First-principles data

WC gives wurtzite-derived orthorhombic zinc tin nitride (Pna2₁, No. 33) (remark: doubtful: the gap is so narrow that the bands may be inverted) a directional harmonic mean hole mass ⟨1/m_h*⟩⁻¹ of 0.131 mₑ.

r2SCAN gives HfS₈Sn₂Zr (C2/m, No. 12) (+2.4% biaxial strain in the (001) plane) (remark: doubtful) a directional harmonic mean hole mass ⟨1/m_h*⟩⁻¹ of 0.467 mₑ.